First-principles data

Calculations on Lu6Nb6C11 (C2/m) with r2SCAN yield a volume of 13.2 Å³/atom.